First-principles data

Within a mean-field microkinetic model on optB88-vdW//rev-vdW-DF2 (worse than guessing on published processes), thermal ALD of CuAl2 on Al-terminated θ-CuAl2(001) from [Cu(Me-amd)]2, then Al(CH3)3 (doses: 10 Pa for 2 s then 100 Pa for 10 s, with 5 s purges, Me-amd: N,N'-dimethylacetamidinate) (remark: this model missed its lab check; growth from the precursor alone may be false; the precursor already loosens a ligand as it lands; the model has no sink for the precursor's carbon, so any that stays limits growth; saturation is unsure, as dense layers rebuild the surface; the cycles deposit an excess of the co-reactant's metal, with solid AlN favoured; the co-reactant alone keeps depositing its own metal) is found to have a net Al growth per cycle (400 °C) of 2.8 atoms/nm² and a net Cu growth per cycle (400 °C) of 0.00 atoms/nm².

Within a mean-field microkinetic model on RPBE//rev-vdW-DF2 (worse than guessing on published processes), Al$_3$Sc thermal ALD on Al/Sc-terminated Al$_3$Sc(111) using ScBr$_3$ followed by AlH$_3$(N(CH$_3$)$_3$) (doses: 10 Pa for 2 s then 100 Pa for 10 s, with 5 s purges) (remark: this model missed its lab check; saturation is unsure, as dense layers rebuild the surface; the cycles deposit an excess of the co-reactant's metal, off the film's composition; the amount may depend on the film's assumed reach; the co-reactant alone keeps depositing its own metal) is found to have a net Al growth per cycle (400 °C) of 9.1e+06 atoms/nm² and a net Sc growth per cycle (400 °C) of 4.6 atoms/nm².

thermally activated ALD of RhAl by successive exposure of the mixed aluminum/rhodium-terminated RhAl(110) surface to RhCl3, Al(N(CH3)2)3 and H2 (doses: 10 Pa for 2 s then 100 Pa for 10 s then 100 Pa for 10 s, with 5 s purges) was studied in a mean-field microkinetic model on rev-vdW-DF2 (worse than guessing on published processes) (remark: this model missed its lab check; growth from the precursor alone may be false; saturation is unsure, as dense layers rebuild the surface; by-products leave only because the model's crowding weakens their binding; self-limited growth, with solid C favoured; growth may be false, as a reactant would probably just condense), where its net Al growth per cycle (200 °C) equals 6.1 atoms/nm² and its net Rh growth per cycle (200 °C) equals 6.0 atoms/nm².

Within a mean-field microkinetic model on r²SCAN+rVV10//rev-vdW-DF2 (worse than guessing on published processes), thermal ALD of RuAl on Al-terminated RuAl(100) from Ru(Me-amd)2(CO)2, then AlH(CH3)2 (doses: 10 Pa for 2 s then 100 Pa for 10 s, with 5 s purges, Me-amd: N,N'-dimethylacetamidinate) (remark: this model missed its lab check; depends on steps whose barriers are unknown; growth from the precursor alone may be false; the precursor already loosens a ligand as it lands; the model has no sink for the precursor's carbon, so any that stays limits growth; some by-products' volatility is assumed; unlimited, CVD-like growth from an endless supply of gas, off the film's composition, with solid C favoured; the co-reactant alone keeps depositing its own metal) is found to have a net Al growth per cycle (400 °C) of 140 atoms/nm² and a net Ru growth per cycle (400 °C) of 0.16 atoms/nm².

thermal ALD of Al$_3$Ta on Al-terminated Al$_3$Ta(110) using TaI$_5$ and then Al(C$_2$H$_5$)$_3$ (doses: 10 Pa for 2 s then 100 Pa for 10 s, with 5 s purges) was studied in a mean-field microkinetic model on RPBE//rev-vdW-DF2 (worse than guessing on published processes) (remark: this model missed its lab check; growth from the precursor alone may be false; growth, off the film's composition; the amount may depend on the film's assumed reach; the co-reactant alone keeps depositing its own metal), where its net Al growth per cycle (300 °C) equals 0.41 atoms/nm², its net Ta growth per cycle (300 °C) equals 1.3 atoms/nm², its net Al growth per cycle (400 °C) equals 2.0 atoms/nm² and its net Ta growth per cycle (400 °C) equals 3.7 atoms/nm².

thermal ALD of TiAl on Al-terminated γ-TiAl(110) from Ti(CH3CH(CH3)O)4, then Al(CH3CH(CH2)CH3)3 (doses: 10 Pa for 2 s then 100 Pa for 10 s, with 5 s purges) was studied in a mean-field microkinetic model on RPBE//rev-vdW-DF2 (worse than guessing on published processes) (remark: this model missed its lab check; the model has no sink for the precursor's carbon, so any that stays limits growth; saturation is unsure, as dense layers rebuild the surface; no growth of TiAl; that may be false, as this functional puts deposition too far uphill), where its net Al growth per cycle (400 °C) equals 0.00 atoms/nm² and its net Ti growth per cycle (400 °C) equals 0.00 atoms/nm².

the CoAl thermal ALD recipe (pulse 1: Co(Me-amd)2, pulse 2: AlH(CH$_3$)$_2$, starting surface: Al/Co-terminated CoAl(110)) (doses: 10 Pa for 2 s then 100 Pa for 10 s, with 5 s purges, Me-amd: N,N'-dimethylacetamidinate) was studied in a mean-field microkinetic model on optB88-vdW//rev-vdW-DF2 (worse than guessing on published processes) (remark: this model missed its lab check; the model has no sink for the precursor's carbon, so any that stays limits growth; no growth of CoAl, with solid C favoured; that may be false, as this functional puts deposition too far uphill; not yet steady), where its net Al growth per cycle (100 °C) equals 0.00 atoms/nm² and its net Co growth per cycle (100 °C) equals 0.012 atoms/nm².

Within a mean-field microkinetic model on r²SCAN+rVV10//rev-vdW-DF2 (worse than guessing on published processes), thermal atomic layer deposition of NiAl from Ni(CO)$_4$, followed by Al(CH$_3$)$_2$Cl and then H$_2$, on the mixed Al/Ni-terminated NiAl(110) surface (doses: 10 Pa for 2 s then 100 Pa for 10 s then 100 Pa for 10 s, with 5 s purges) (remark: this model missed its lab check; growth from the precursor alone may be false; the model has no sink for the precursor's carbon, so any that stays limits growth; unlimited, CVD-like growth from an endless supply of gas, off the film's composition, with solid C favoured) is found to have a net Al growth per cycle (200 °C) of 2.6 atoms/nm² and a net Ni growth per cycle (200 °C) of 170 atoms/nm².